## Rh3PtGa2 [P2/m]
SevenNet-l3i5 (machine-learned potential) results
formation enthalpy: -0.5 eV atom⁻¹

## Ta2Mo3N5 [P-6m2]
PET-OMat-S (machine-learned potential) results
formation enthalpy: -0.7 eV atom⁻¹

## Pd3SeS5 [R3]
HSE06+D3(BJ) results
formation enthalpy: -0.3 eV atom⁻¹

## Cu4Zr2Se3S3 [Cm]
PET-OMat-S+D3(BJ) (machine-learned potential) results
formation enthalpy: -0.8 eV atom⁻¹